| Formula | Space group | System | Method | Remark | Result |
|---|---|---|---|---|---|
| Ga$_7$AlAs$_8$ | F$\bar{4}$3m, cubic | Hf atom occupying a Ga lattice site (Hf$_{Ga}$), an ordered alloy, on the 24g site with 4 As neighbours at a mean 2.46 Å | DFT-HSE06 | this method missed its lab check | most positive stable charge 1 e; lower limit of the stable charge states 0.00 e |
| bare Ir(111) | - | C atom (in C11H10Co2O5; bonded to O and Co, and to Ir of the surface; one of 2 alike) of the adsorbed product of the step CCTBA → CO* + C11H10Co2O5* (CCTBA dissociates at its Co-C bond), coverage 0.98 per nm² | r²SCAN ΔSCF on r²SCAN+rVV10 geometries | its lab check passed, but had no case like this; the product may have lower forms | C 1s core-level binding energy relative to E$_F$ (calibrated against one experimental peak) 285.60 eV |
| bare buckled-dimer Si(100)-p(2×2) surface | - | band of the antisymmetric N-C stretch of CH3 bonded to N (mixed with the rock of CH3 bonded to N; the 2nd highest in wavenumber of 3 such; one mode per cell) at the reacting site after the step HfCp(NMe2)3 → Hf(C5H5)(NMe2)2* + NMe2*, 1.2 nm² cell | rev-vdW-DF2 | not checked against measurements; the product may have lower forms | I$_{IR}$ per cell (E ⊥ surface) 9.4 km/mol |
| gallium mononitride (GaN) | - | W in an interstitial position (W$_{i}$), charge +1, spin 1/2, about Cs symmetry, nucleus: Ga with 4 N at 1.89 to 1.98 Å and 1 W at 2.57 Å, 2.57 Å from the atom with the most spin | DFT-HSE06 | - | ⁶⁹Ga quadrupolar coupling constant C$_Q$ -27.4 MHz; quadrupolar asymmetry parameter η$_Q$ 0.82; Voronoi spin population of the atom 0.010 electrons; PAW-sphere s spin population of the atom -0.002 electrons; N$_p$↑ − N$_p$↓ in the atom's PAW sphere -0.001 electrons; d contribution to the site's PAW-sphere spin magnetisation 0.004 electrons |